Computed values

Zn2Ti3O8 [R-3m]; r2SCAN + spin-orbit coupling; spin splitting of the valence band: 0.00 meV; k-linear spin-splitting coefficient of the valence band: 0.00 eV Å; SOC-induced conduction-band spin splitting: 0.00 meV; spin-splitting parameter α of the conduction band: 0.00 eV Å
C$_{15}$H$_{15}$F$_{3}$O [P2$_{1}$, monoclinic]; r2SCAN + spin-orbit coupling; spin splitting of the valence band: 0.00 meV; SOC-induced conduction-band spin splitting: 0.00 meV
O$_{8}$P$_{2}$PtSr [C2/m, monoclinic]; r2SCAN + spin-orbit coupling; spin splitting of the valence band: 0.00 meV; k-linear spin-splitting coefficient of the valence band: 0.00 eV Å; SOC-induced conduction-band spin splitting: 0.00 meV; spin-splitting parameter α of the conduction band: 0.00 eV Å
Ca2InCl5 [Cmcm]; r2SCAN + spin-orbit coupling; spin splitting of the valence band: 0.00 meV; k-linear spin-splitting coefficient of the valence band: 0.00 eV Å; SOC-induced conduction-band spin splitting: 0.00 meV; spin-splitting parameter α of the conduction band: 0.00 eV Å
C18H7F5 [C2/c]; r2SCAN + spin-orbit coupling; spin splitting of the valence band: 0.00 meV; k-linear spin-splitting coefficient of the valence band: 0.00 eV Å; SOC-induced conduction-band spin splitting: 0.00 meV; spin-splitting parameter α of the conduction band: 0.00 eV Å
CdH$_{6}$K$_{2}$Os [P$\bar{3}$m1, trigonal]; r2SCAN + spin-orbit coupling; spin splitting of the valence band: 0.00 meV; k-linear spin-splitting coefficient of the valence band: 0.00 eV Å; SOC-induced conduction-band spin splitting: 0.00 meV; spin-splitting parameter α of the conduction band: 0.00 eV Å
H$_{4}$MgRb$_{2}$ [Pnma, orthorhombic]; r2SCAN + spin-orbit coupling; spin splitting of the valence band: 0.00 meV; k-linear spin-splitting coefficient of the valence band: 0.00 eV Å; SOC-induced conduction-band spin splitting: 0.00 meV; spin-splitting parameter α of the conduction band: 0.00 eV Å
CeFrCl5 [#71]; r2SCAN + spin-orbit coupling; spin splitting of the valence band: 0.00 meV; k-linear spin-splitting coefficient of the valence band: 0.00 eV Å; SOC-induced conduction-band spin splitting: 0.00 meV; spin-splitting parameter α of the conduction band: 0.00 eV Å
B$_{2}$MgS$_{4}$ [P2$_{1}$/c, monoclinic]; r2SCAN + spin-orbit coupling; spin splitting of the valence band: 0.00 meV; k-linear spin-splitting coefficient of the valence band: 0.00 eV Å; SOC-induced conduction-band spin splitting: 0.00 meV; spin-splitting parameter α of the conduction band: 0.00 eV Å
As$_{4}$Ba$_{3}$In$_{2}$ [Pnnm, orthorhombic]; r2SCAN + spin-orbit coupling; spin splitting of the valence band: 0.00 meV; k-linear spin-splitting coefficient of the valence band: 0.00 eV Å; SOC-induced conduction-band spin splitting: 0.00 meV; spin-splitting parameter α of the conduction band: 0.00 eV Å
CdThV2O8 [I-4m2]; r2SCAN + spin-orbit coupling; spin splitting of the valence band: 0.00 meV; SOC-induced conduction-band spin splitting: 0.00 meV
C$_{6}$H$_{4}$KNO$_{3}$ [P2$_{1}$/c, monoclinic]; r2SCAN + spin-orbit coupling; spin splitting of the valence band: 0.00 meV; k-linear spin-splitting coefficient of the valence band: 0.00 eV Å; SOC-induced conduction-band spin splitting: 0.00 meV; spin-splitting parameter α of the conduction band: 0.00 eV Å
Sr8AsP3Br4 [#166]; r2SCAN + spin-orbit coupling; spin splitting of the valence band: 0.00 meV; k-linear spin-splitting coefficient of the valence band: 0.00 eV Å; SOC-induced conduction-band spin splitting: 0.00 meV; spin-splitting parameter α of the conduction band: 0.00 eV Å
FRhSe [C2/m, monoclinic]; r2SCAN + spin-orbit coupling; spin splitting of the valence band: 0.00 meV; k-linear spin-splitting coefficient of the valence band: 0.00 eV Å; SOC-induced conduction-band spin splitting: 0.00 meV; spin-splitting parameter α of the conduction band: 0.00 eV Å
Na$_{3}$S$_{3}$SeTa [R3m, rhombohedral]; r2SCAN + spin-orbit coupling; spin splitting of the valence band: 0.00 meV; SOC-induced conduction-band spin splitting: 4 meV; spin-splitting parameter α of the conduction band: 0.08 eV Å
Lu$_{11}$O$_{24}$Y$_{5}$ [P1, triclinic]; r2SCAN + spin-orbit coupling; spin splitting of the valence band: 8 meV; k-linear spin-splitting coefficient of the valence band: 0.08 eV Å; SOC-induced conduction-band spin splitting: 0.00 meV